First-principles data

We ran GGA-PBEsol on VTi₃CN₃ (space group Pmm2) and found that its mean atomic volume is 9 Å3/atom. We ran MACE-MPA-0+D3(BJ) (machine-learned potential) on Mo3S3Se2Te (space group Cm) (-1.5% biaxial strain in the (001) plane) and found that its mean atomic volume is 19 Å3/atom.